Computed values

In<sub>3</sub>La [Pm-3m] / PET-OMAD-S (machine-learned potential) / mean atomic volume 26.0 Å³ per atom
Ni<sub>5</sub>Pt<sub>4</sub>Fe<sub>2</sub>Mn [P4mm] / DFT-PBEsol / cell length a 3.755 Å / length of lattice vector c 10.60 Å